First-principles data

rhombohedral RaSr2(PO4)2 [#166] | r²SCAN | E(VB) − E(VB−1): 0.15 eV